Simulation summary

Task: estimate the vdW-DF2 result for a neutral Se monovacancy (V_Se) (site 3 of 4) in orthorhombic NbMo3Se8 (Pmm2) (24-atom cell, from the pure elements) (remark: doubtful: it includes the strain energy of another functional's geometry).
Answer: formation energy 1.99 eV

Task: estimate the rVV10 result for trigonal ScSnGeSbSe3S2 (P3m1).
Answer: V/N 25.1 Å^3/atom